Simulation summary

NiSi<sub>2</sub> in #225, suspended (111)-oriented film, 1.86 nm in thickness,, atomic layers: 18, termination: Si on Ni (both faces), unrelaxed first interlayer spacing: 0.78 Å, temperature: 300 K, current direction: [10-1] by RPBE on rescaled r2SCAN geometries (remark: not checked against measurements) → conductivity relative to bulk at the same constant relaxation time 0.546
HfN in #225, suspended (111)-oriented film, 2.99 nm in thickness,, 23 atomic layers, Hf-terminated on both sides, T = 300 K, transport along [10-1] by r2SCAN (remark: not checked against measurements; a slightly lower magnetic state may exist) → conductivity relative to bulk at the same constant relaxation time 0.326